Computed values

- C30H18 [C2/c]: r2SCAN+D3(BJ) hole mass (harmonic mean over directions) 1.639 m_e
- Pb4GeS5 [I4]: r2SCAN hole mass (harmonic mean over directions) 0.231 m_e
- Cs2MgClI3 [Immm, orthorhombic]: mBJ (remark: doubtful) hole mass (harmonic mean over directions) 7.916 m_e
- Ta3V3N10 [Amm2, orthorhombic], +1% biaxial strain in the (001) plane: r2SCAN hole mass (harmonic mean over directions) 0.504 m_e, energy relative to the unstrained cell 2.355 meV/atom, mean in-plane stress, positive in tension 3.451 GPa
- MgCd2Hg2Se5 [R3m]: r2SCAN hole mass (harmonic mean over directions) 0.128 m_e
- SiH3F [P2_1/c, monoclinic], +1.5% shear strain between [001] and [010]: r2SCAN+D4 (remark: doubtful) hole mass (harmonic mean over directions) 2.441 m_e
- CaSbO3 [R-3, rhombohedral]: HLE17 (remark: doubtful) hole mass (harmonic mean over directions) 1.588 m_e
- AlB5N5As [P-6m2]: LDA hole mass (harmonic mean over directions) 0.107 m_e
- C18H16N4O2 [P-1, triclinic], at 6 GPa: HSE06+D3(BJ) (remark: doubtful) hole mass (harmonic mean over directions) 2.603 m_e
- Cu4Sb4Se3STe4 [Pm, monoclinic], -3% biaxial strain in the (001) plane: r2SCAN+D3(BJ) hole mass (harmonic mean over directions) 0.400 m_e, energy relative to the unstrained cell 16.39 meV/atom, mean in-plane stress, positive in tension -3.553 GPa
- CdI3 [C2, monoclinic], +2.4% biaxial strain in the (100) plane: mBEEF hole mass (harmonic mean over directions) 1.814 m_e, median energy of the optical transitions 5.319 eV
- In4C2SSe [I-4]: optB88-vdW hole mass (harmonic mean over directions) 0.087 m_e
- Mg2CdZnSe4 [Cm]: rVV10 hole mass (harmonic mean over directions) 0.286 m_e
- Na4C4P3N [Amm2, orthorhombic]: PBEsol hole mass (harmonic mean over directions) 2.359 m_e, energy relative to the Fmm2 order -6.255 meV/atom
- GaAlN2 [Cm, monoclinic], +1.5% biaxial strain in the (100) plane: AM05 hole mass (harmonic mean over directions) 0.540 m_e
- CsPo [Pbam, orthorhombic], +3% biaxial strain in the (001) plane: r2SCAN hole mass (harmonic mean over directions) 0.600 m_e
- Mg4SiGe3P2As6 [P1], -0.75% uniaxial strain along [001]: r2SCAN hole mass (harmonic mean over directions) 0.254 m_e, energy relative to the unstrained cell 0.337 meV/atom, uniaxial stress, positive in tension -0.579 GPa
- In2CS [I-42d]: TASK hole mass (harmonic mean over directions) 0.273 m_e
- CBr3F3Ge [C2/m, monoclinic]: r2SCAN+D3(BJ)-ATM hole mass (harmonic mean over directions) 2.009 m_e
- ScInAl2O6 [Cm, monoclinic]: r2SCAN (remark: doubtful) hole mass (harmonic mean over directions) 2.199 m_e
- SiH4 [I-43m, cubic], -2.4% biaxial strain in the (111) plane, other dimensions held: r2SCAN+D3(BJ) (remark: doubtful) hole mass (harmonic mean over directions) 1.273 m_e
- C6H11NO2 [Pna2_1, orthorhombic]: r2SCAN hole mass (harmonic mean over directions) 2.083 m_e
- SnF4 [C2/c, monoclinic], at 3 GPa: r2SCAN+D3(BJ) (remark: doubtful) hole mass (harmonic mean over directions) 2.580 m_e
- fcc Ar [Fm-3m]: rVV10 (remark: doubtful) hole mass (harmonic mean over directions) 2.239 m_e
- wolframite-type GaTaO4 [P2/c], +2% biaxial strain in the (010) plane: r2SCAN (remark: doubtful) hole mass (harmonic mean over directions) 2.752 m_e
- HgO [P3_221, trigonal], +2% uniaxial strain along [11-20]: TASK (remark: doubtful) hole mass (harmonic mean over directions) 2.018 m_e
- C20H14S2 [P2_1/c, monoclinic], at 2 GPa: rVV10 hole mass (harmonic mean over directions) 1.686 m_e
- AuTlCl4 [C2/m, monoclinic]: HSE06 (remark: doubtful) hole mass (harmonic mean over directions) 1.605 m_e
- CdSnHg4Zn2Te8 [Cm, monoclinic]: r2SCAN (remark: doubtful) hole mass (harmonic mean over directions) 0.231 m_e
- Zr3TiS8 [P-43m]: WC (remark: doubtful) hole mass (harmonic mean over directions) 0.869 m_e
- SrGe2I6 [C2/m], +2% biaxial strain in the (001) plane: rev-vdW-DF2 (remark: doubtful: two programs disagree under rev-vdW-DF2) hole mass (harmonic mean over directions) 0.891 m_e
- CsSr2BiO5 [Immm, orthorhombic]: LAK (remark: doubtful) hole mass (harmonic mean over directions) 1.959 m_e